LiBa3Ta2O5(BO3)2F (Amm2) / r²SCAN / high-frequency dielectric constant ε$_{∞}$ (r2SCAN) 3.58
Br$_{2}$Cl$_{2}$KMgNa (Pnma, no. 62) / r²SCAN / high-frequency dielectric constant ε$_{∞}$ (r2SCAN) 2.31
Al$_{2}$BiO$_{6}$Y (Pmc2$_{1}$, no. 26) / r²SCAN / high-frequency dielectric constant ε$_{∞}$ (r2SCAN) 4.78
3R-CuLaO$_{2}$ / r²SCAN / high-frequency dielectric constant ε$_{∞}$ (r2SCAN) 4.55
La$_{2}$MgO$_{6}$Si (R$\bar{3}$, no. 148) / r²SCAN / high-frequency dielectric constant ε$_{∞}$ (r2SCAN) 4.36
HgMg$_{3}$Se$_{4}$ (P$\bar{4}$3m, no. 215) / r²SCAN / high-frequency dielectric constant ε$_{∞}$ (r2SCAN) 5.33
Mg$_{2}$SSe (Pna2$_{1}$, no. 33) / r²SCAN / high-frequency dielectric constant ε$_{∞}$ (r2SCAN) 4.01
BrGa$_{2}$Hg$_{4}$ITe$_{6}$ (P1, no. 1) / r²SCAN / high-frequency dielectric constant ε$_{∞}$ (r2SCAN) 8.82